Simulation summary

Crystal & Case & Functional & Remark & H(298 K) − ΣH(free reactants, 298 K) [kJ mol⁻¹] \\
\hline
reactant-side complex (gas-phase addition, WO$_{2}$Cl$_{2}$ + NH$_{3}$ → W(NH$_{2}$O)(OH)Cl$_{2}$) & singlet & r2SCAN-D4//ωB97X-D3(BJ) & not checked against measurements; strong spin-orbit coupling is left out & -80.7 \\
intermediate of the gas-phase ligand exchange RhCp(CO)2 + Al(CH3)3 → Rh(CH3)(CO)2 + Al(CH3)2Cp & singlet, with both the old and the new bonds, off the path & PBE0-D3(BJ)//ωB97X-D3(BJ) & not checked against measurements & 12.1 \\
pre-reaction complex of the gas-phase reaction Si(OCH$_{3}$)$_{3}$(CH$_{2}$CH$_{2}$CH$_{3}$) + HOSiH$_{2}$OSiH$_{2}$OH → Si(OCH$_{3}$)$_{2}$(CH$_{2}$CH$_{2}$CH$_{3}$)(OSiH$_{2}$OSiH$_{2}$OH) + CH$_{3}$OH & singlet; path: proton relay through the neighboring OH; second reactant: a molecular model of a pair of neighbouring silanols; surface modeled: silica & PW6B95-D3(BJ)//ωB97X-D3(BJ) & not checked against measurements & -53.0 \\
gas-phase SiBr$_{4}$ + AlH$_{3}$ ligand-exchange product complex before dissociation into SiHBr$_{3}$ and AlH$_{2}$Br & singlet & ωB97M-V//ωB97X-D3(BJ) & not checked against measurements & -110.8 \\
reactant complex of the gas-phase oxidative addition Mo(CH2CHCH2)Cp(CO) + HI → MoH(CH2CHCH2)CpI(CO) & singlet & PW6B95-D3(BJ)//ωB97X-D3(BJ) & not checked against measurements & -78.0 \\
reactant complex of the gas-phase abstraction Ru(C6H6)(chd) + NH2 → Ru(cyclo[CH2CHCHCHCHCH])(C6H6) + NH3 & doublet; chd: 1,3-cyclohexadiene & r2SCAN-D4//ωB97X-D3(BJ) & not checked against measurements & -9.3 \\
intermediate formed when MoF5 undergoes gas-phase ligand exchange with AlCl3 to yield MoClF4 and AlCl2F & doublet, with both the old and the new bonds & r2SCAN-D4//ωB97X-D3(BJ) (ωB97X-V for some structures) & not checked against measurements & -150.4 \\
product complex (PC) for the ligand exchange PtCl2(CO)2(g) + AlH3(g) → PtHCl(CO)2(g) + AlH2Cl(g) & 2S+1 = 1 & r2SCAN-D4//ωB97X-D3(BJ) & not checked against measurements & -173.6 \\
the product complex of the gas-phase reaction Si(CH3)2(N(CH3)2)2 + HOSiH2OSiH2OH → Si(CH3)2(N(CH3)2)(OSiH2OSiH2OH) + HN(CH3)2 & singlet; path: proton relay through the neighboring OH; second reactant: a molecular model of a pair of neighbouring silanols; surface modeled: silica & PW6B95-D3(BJ)//ωB97X-D3(BJ) & not checked against measurements & -127.2 \\
pre-reactive complex for WCl$_{5}$ + SiH(OSiH$_{3}$)$_{3}$ → W(Si(OSiH$_{3}$)$_{3}$)Cl$_{4}$ + HCl (gas phase) & doublet; second reactant: a molecular model of a hydride; surface modeled: silica & PBE0-D3(BJ)//ωB97X-D3(BJ) & not checked against measurements; strong spin-orbit coupling is left out & -51.4 \\
the reactant complex of the gas-phase addition MoOF4 + NH3 → Mo(NH2)(OH)F4 & singlet & ωB97M-V//ωB97X-D3(BJ) & not checked against measurements & -53.9 \\
product complex of the gas-phase oxygen transfer Rh(acac) + N2O → RhO(acac) + N2 & triplet; acac: acetylacetonate & ωB97M-V//ωB97X-D3(BJ) & not checked against measurements; a ground state's spin is unsure & -265.0 \\
the reactant complex of the gas-phase ligand exchange NbCl5 + Al(C2H5)3 → Nb(C2H5)Cl4 + Al(C2H5)2Cl & singlet & ωB97M-V//ωB97X-D3(BJ) & not checked against measurements & -37.4 \\
intermediate of the gas-phase ligand exchange Pt(CH3)3Cp + AlH3 → PtH(CH3)3 + AlH2Cp & singlet, with both the old and the new bonds & PW6B95-D3(BJ)//ωB97X-D3(BJ) & not checked against measurements & -126.2 \\
gas-phase adduct of RhCl(CO)$_{2}$ with CH$_{3}$CH$_{2}$I preceding oxidative addition to form Rh(C$_{2}$H$_{5}$)ClI(CO)$_{2}$ & singlet & ωB97M-V//ωB97X-D3(BJ) & not checked against measurements & -102.3 \\
reactant complex of the gas-phase ligand exchange SiH3N(CH3)2 + Al(CH3)3 → SiH2(CH3)(N(CH3)2) + AlH(CH3)2 & singlet & ωB97M-V//ωB97X-D3(BJ) & not checked against measurements & -95.3 \\
the reactant complex of the gas-phase reaction SiCl3(CH2CH2CH3) + Si(NH2)(OSiH3)3 → Si(OSiH3)3(NHSiCl2(CH2CH2CH3)) + HCl & singlet; second reactant: a molecular model of an amino group on oxide; surface modeled: silicon oxynitride & r2SCAN-D4//ωB97X-D3(BJ) & not checked against measurements & -21.6 \\
reaction intermediate of PtCl2(CO) + H2 → PtH2Cl2(CO) (oxidative addition, gas phase) & singlet state, after bond formation but before bond cleavage & r2SCAN-D4//ωB97X-D3(BJ) & not checked against measurements & -65.5 \\
reactant-side complex (gas-phase insertion, NbF$_{5}$ + SiCl$_{2}$ → Nb(SiCl$_{2}$F)F$_{4}$) & singlet & PBE0-D3(BJ)//ωB97X-D3(BJ) & not checked against measurements & -57.0 \\
reactant complex of the gas-phase reaction RuCp2 + Si(OH)4 → Ru(OSi(OH)3)Cp + CpH & singlet; second reactant: a molecular model of a silanol, in a model with no Si-H; surface modeled: silica & PBE0-D3(BJ)//ωB97X-D3(BJ) & not checked against measurements & -34.6 \\
reaction intermediate of HfI$_{4}$ + Al(CH$_{3}$)$_{3}$ → Hf(CH$_{3}$)I$_{3}$ + Al(CH$_{3}$)$_{2}$I (ligand exchange, gas phase) & singlet, with both the old and the new bonds & ωB97M-V//ωB97X-D3(BJ) & not checked against measurements & -64.8 \\
reaction intermediate of SiCl$_{4}$ + AlH(CH$_{3}$)$_{2}$ → SiHCl$_{3}$ + Al(CH$_{3}$)$_{2}$Cl (ligand exchange, gas phase) & singlet, with both the old and the new bonds & ωB97M-V//ωB97X-D3(BJ) & not checked against measurements & -4.9 \\
an intermediate of the gas-phase ligand exchange ScCp2Cl + AlH3 → ScHCp2 + AlH2Cl & singlet, with both the old and the new bonds & r2SCAN-D4//ωB97X-D3(BJ) & not checked against measurements & -162.0 \\
intermediate formed en route from PtCl2(CO)2 and Si2H6 to Pt(SiH3)Cl(CO)2 and SiH3Cl in the gas phase & multiplicity 1, with Pt–Cl (breaking) and Pt–Si (forming) as its only reacting bonds & PW6B95-D3(BJ)//ωB97X-D3(BJ) & not checked against measurements & -19.3 \\